Computed values

La₂Nb₂O₅S₂ (space group I4/mmm); SevenNet-0 (machine-learned potential); shear modulus (Hill average) 37.59 GPa; Young's modulus (Hill average) 101.6 GPa; elastic constant C11 226.3 GPa; elastic constant C12 55.22 GPa; elastic constant C13 79.11 GPa; elastic constant C33 157.9 GPa